Computed values

Formula, System, Theory, Remark, Result
adsorbed OH on the (211) surface of rhodium, simulation cell of 1.07 nm² in the surface plane, RPBE//rev-vdW-DF2, at best metastable in rev-vdW-DF2, "adlayer formation energy per adsorbate at 9.4/nm², with gaseous H2O and H2 as reference states 0.24 eV"
NH adlayer on Si-terminated Mo3Si(110), simulation cell of 1.35 nm² in the surface plane, optB88-vdW//rev-vdW-DF2, not checked against measurements, "adlayer formation energy per adsorbate at 0.7/nm², with gaseous NH3 and H2 as reference states -0.42 eV; adlayer formation energy per adsorbate at 3.0/nm², with gaseous NH3 and H2 as reference states -0.48 eV; adlayer formation energy per adsorbate at 5.9/nm², with gaseous NH3 and H2 as reference states -0.49 eV; adlayer formation energy per adsorbate at 8.9/nm², with gaseous NH3 and H2 as reference states -0.40 eV"